Computed values

According to r2SCAN, the (001) surface of Rh2LaP2 in P4/nmm, #129 (terminated by La over Rh and, on the other side, terminated by P over 2 Rh) has an average surface energy of the two slab faces of 1.57 J/m2 and a mean surface stress (fxx + fyy)/2 (tension positive) of -0.7 N/m.
According to HSE06, a random alloy of PbTe0.257S0.743 in Fm-3m has a theoretical bowing parameter b of the energy gap of -0.29 eV.
According to HSE06, La on Hf's site next to Ta on Hf's site in HfZrO4 in Pc (an ordered alloy) (remark: some electrons of La_Hf–Ta_Hf(-5) may be the host's own; La_Hf–Ta_Hf(-5) may not be converged; some electrons of Ta_Hf(-4) may be the host's own) has an association energy (energy released on pairing) for EF at the CBM of -0.05 eV.
At the r²SCAN+rVV10 level, the (010) surface of Bi4GeS7 in Cm, #8 (terminated by Bi4GeS7 over Bi4GeS7, from the bulk band edges) shows an electron affinity χ of 4.05 eV.
At the r2SCAN level, BaLa2PdO5 in P4/mbm shows a minimum palladium–oxygen bond distance d_min of 2.01 Å, a minimum lanthanum–oxygen bond distance d_min of 2.34 Å and a minimum barium–oxygen bond distance d_min of 2.97 Å.
At the r2SCAN level, the (110) surface of Cr3Pt in Pm-3n (ending in half a plane of Cr over Cr and Pt) shows a surface energy σ of 2.14 J/m2.
At the r2SCAN level, the (010) surface of Ba2CuO6H6 in P21/c, #14 (terminated by H over a half layer of O4H2 and BaH) shows a surface energy σ of 0.62 J/m2.
At the HSE06 level, the (100) surface of AlCuTeO6 in P42nm, #102 (terminated by 3 O over CuAlTe, pattern: 1 of 2 that end so, from the bulk band edges) shows an electron affinity χ of 6.84 eV.
According to r2SCAN, the (001) surface of olivine-type ZnTm2S4 (terminated by Zn over a half layer of S, S and 4 Tm) (remark: 4f levels left out) has a theoretical band gap at the surface of 2.59 eV.
At the HSE06 level, the (001) surface of Sn2Zn2SbP3 in C2, #5 (terminated by a half layer of Sb over Zn, from the bulk band edges) shows an electron affinity χ of 3.66 eV.
According to PBE0, Mg on Si's site next to Zr on Si's site in alpha-quartz SiO2 in P3221 (remark: Mg_Si–Zr_Si(0) has rearranged away from the named sites; the host may rearrange around Mg_Si–Zr_Si(0); the host may rearrange around Mg_Si(0)) has an association energy (energy released on pairing) for (Mg_Si-Zr_Si)[0] from Mg_Si[0] + Zr_Si[0] of 2.07 eV.
According to r2SCAN, silicon replacing indium adjacent to a missing indium atom in c-In2O3 has an association energy (energy released on pairing) for (Si_In-v_In)[2−] from Si_In[1+] + v_In[3−] of 1.60 eV.
According to r²SCAN+rVV10, the (010) surface of Ba3SiS5 in Pnma, #62 (terminated by Ba over S) has a scalar surface stress ½ Tr f (positive if tensile) of 0.3 N/m.
According to HSE06, a random solid solution of (LaxLu1−x)2O3 (x = 0.104) in Ia-3, #206 has a theoretical band-gap energy (incl. SOC) of 5.03 eV, a theoretical bowing parameter b of the energy gap of 1.12 eV and a band gap bowing with SOC of 1.05 eV.
According to r²SCAN with HSE06 band edges, Ge vacancy in diamond-cubic Ge in Fd-3m (remark: In silicon so small a cell misses the pairing of the vacancy's bonds, so +1 comes out stable, which it isn't, and in r2SCAN the levels were 0.4 eV off) has an unpaired-electron count n_unp at a net charge of 0 of 0.00, an unpaired-electron count n_unp at a net charge of -1 of 1, an unpaired-electron count n_unp at a net charge of -2 of 0.00 and an unpaired-electron count n_unp at a net charge of -3 of 1.
At the r2SCAN level, the (10-11) surface of Na2GeTeO6 in P-31c, #163 (terminated by O over Na) shows a height of occupied surface states above the valence-band maximum (VBM) of 1.35 eV, an energy separation of unfilled surface states below the conduction-band bottom of 0.10 eV and a scalar surface stress ½ Tr f (positive if tensile) of 0.0 N/m.